Simulation summary

Bi2GaSe4 (#166) by r2SCAN+rVV10 → crystal density 7.21 g/cm3, energy relative to competing phases 144 meV/atom, cohesive energy (E_coh) 3.08 eV/atom, N(E_F) 0.40 per eV per atom
Ba3Nb2O9Sr (#194) by r²SCAN → crystal density 5.53 g/cm3, energy relative to competing phases 13 meV/atom, cohesive energy (E_coh) 6.26 eV/atom
TiSn5O12 (Cmmm) by r²SCAN → crystal density 6.51 g/cm3, energy relative to competing phases 17 meV/atom, cohesive energy (E_coh) 5.15 eV/atom
HoMgNi (Cmcm) by r²SCAN → crystal density 6.63 g/cm3, energy relative to competing phases -8 meV/atom, N(E_F) 0.60 per eV per atom